DFT results

Formula	Case	Functional	Remark	Isotropic hf interaction constant a of ⁶⁹Ga [MHz]	Axial hyperfine coupling constant b of ⁶⁹Ga (with A∥ = a + 2b) [MHz]
alpha-GaN	pair made of iron substituting for gallium and zinc substituting for gallium, charge -1, spin 5/2, about Cs symmetry, nucleus: Ga with 4 N at 1.91 to 1.96 Å, 3.19 Å from the atom with the most spin, mean of 2 alike	PBEsol on HSE06 geometries	the isotropic part lacks core polarization	9.26	1.07